DFT results

crystal & space group & method & E$_{surf}$ [J m⁻²] \\
\hline
W$_2$SiS$_6$(0 0 1) surface & P2 & r2SCAN+rVV10 & 0.10 \\